First-principles data

amorphous In-Zn mixed oxide with a molar In-to-Zn ratio of 2:1, In atom (bonded to 5 O; 3.81 Å from the defect) at interstitial H (charge -1; as H on metal; nearest metals Zn at 1.6 Å, Zn at 1.8 Å, Zn at 2.9 Å, In at 2.9 Å and In at 3.1 Å) / r²SCAN (remark: such values missed their lab check, which had only other elements; a learned potential made the glass; usually not the lowest form at this charge) / C_Q (e²qQ/h) of ¹¹⁵In -249 MHz / EFG tensor asymmetry 0.27